First-principles data

Formula  Symmetry  Theory  Cell volume per atom [A^3/atom]
Ir2CuAl  P4/mmm  AM05  13.0
HfPtGa  P6_3/mmc  BEEF-vdW  17.2